Calculated properties

1. ScSe on AlGaN₂(0001̄): DFT-r2SCAN interface energy -0.30 J/m²
2. crystalline TaN/amorphous HfSiO₄: r2SCAN with HSE06 band edges (remark: a learned potential made the glass; doubtful) hole barrier 3.659 eV
3. single-layer WS₂ contacted by Sn(100): r2SCAN+rVV10 with HSE06 band edges (remark: this method failed a lab check: a barrier's change between two contacts, against spectra) electron barrier 0.624 eV, hole barrier 1.443 eV
4. P4̄3m Cu₃NbSe₄(110)/Fm3̄m Rb₂O(110) heterojunction: r2SCAN+rVV10 with HSE06 band edges valence offset (film less substrate) -1.28 eV, conduction offset (film less substrate) -1.87 eV
5. crystalline Hf₃Al/amorphous ZrO₂, with 7 O/nm² at the interface: DFT-r2SCAN (remark: a learned potential made the glass; this method failed its lab check) effective work function 3.815 eV
6. Cu₂Sb on Ge(111): DFT-r2SCAN interface energy 0.36 J/m²
7. RhSi on Si(100), with F segregated at the interface: DFT-r2SCAN interface energy 0.51 J/m²
8. F4̄3m AlSb(100)/F4̄3m ZnTe(100) heterojunction, lattice match 2: DFT-HSE06 (remark: this method missed its lab check) conduction offset (film less substrate) -0.37 eV